| Crystal | Symmetry | System | Functional | Remark | Highest Γ-point phonon frequency [1/cm] |
|---|---|---|---|---|---|
| wurtz-stannite Cu2ZnSiS4 | - | biaxially strained by -0.75% in the (001) plane | DFT-PBEsol | without LO-TO splitting | 517 |
| RuNi4 | #166 | - | MACE-MPA-0 (machine-learned potential) | without LO-TO splitting | 270 |
| GaSc3Se3Te3 | #6 | - | r²SCAN+rVV10 | without LO-TO splitting | 286 |
| Ta2CO | P3m1 | - | DFT (LDA) | without LO-TO splitting | 747 |
| CNH6F | #160 | - | HSE06+D3 | without LO-TO splitting | 3158 |
| FeSi2 | #140 | - | DFT-r2SCAN | not the ground state; without LO-TO splitting | 428 |
| NaAgTiF6 | #149 | - | DFT-HSE06 | without LO-TO splitting | 593 |
| Ca2AgAs | Fm-3m | - | PET-MAD-S 1.6 (machine-learned potential) | without LO-TO splitting | 181 |
| Ca2PF | #59 | biaxially strained by +2% in the (001) plane | DFT-PBEsol | without LO-TO splitting | 325 |
| ordered CdPbSe0.5S1.5 | #5 | fixed Cd2Hg2SeS3 cell | PET-MAD-S 1.6 (machine-learned potential) | without LO-TO splitting | 340 |
| Sn4Ge7Si | #156 | -3% (0001) biaxial strain, out-of-plane dimension fixed | DFT-r2SCAN | without LO-TO splitting | 381 |
| TaNb3CN3 | P4mm | - | PET-OMat-S (machine-learned potential) | without LO-TO splitting | 588 |
| ordered Sr0.75Ca0.25Br2 | #139 | uniaxial ε_[001] = +3%, ε⊥ = 0 | DFT-HSE06 | without LO-TO splitting | 148 |
| NaMoGa2F6 | #225 | - | HISS | without LO-TO splitting | 563 |
| Cd4HgZnTe6 | #156 | - | DFT-r2SCAN | without LO-TO splitting | 180 |
| In3P2As | Imm2 | - | PET-MAD-S 1.6 (machine-learned potential) | without LO-TO splitting | 319 |
| ordered Al0.5Ga0.5Se | #8 | fixed AlGaTe2 cell | PET-OMat-S+D3(BJ) (machine-learned potential) | without LO-TO splitting | 372 |
| Ta2O5 | Pmmn | on the lattice of V2O5 | HSE06+D3(BJ) | without LO-TO splitting | 1111 |
| Fe2CoNiPd4P4 | #121 | [100], [001] shear strain component = +2.25% | DFT-PBEsol | without LO-TO splitting | 462 |
| Pd5Hf | #65 | - | SevenNet-l3i5 (machine-learned potential) | without LO-TO splitting | 190 |
| In4SSe | C2/m | - | vdW-DF-cx | without LO-TO splitting | 179 |
| tetragonal CHN | - | at a pressure of 6 GPa | r²SCAN+D3(BJ) | without LO-TO splitting | 3159 |
| KNa2POS3 | #8 | at a pressure of 0.5 GPa | DFT-PBEsol | without LO-TO splitting | 1001 |
| Mg2LaAg | #216 | - | PET-OMAD-S (machine-learned potential) | without LO-TO splitting | 206 |